| formula | system | theory | shortest nonbonded Co···H distance between adsorbate Co and surface H [Å] | maximum adsorption-induced Co–C bond length change [Å] | largest Δd(C-C) on adsorption [Å] |
|---|---|---|---|---|---|
| CoCp(CO)2 adsorbed on Si(100)-(2×1), with one OH and one H on each dimer, and every OH on the same side of the row | adsorbed as the whole molecule, 0.85 per square nanometre | r2SCAN+rVV10 | 2.31 | 0.033 | 0.032 |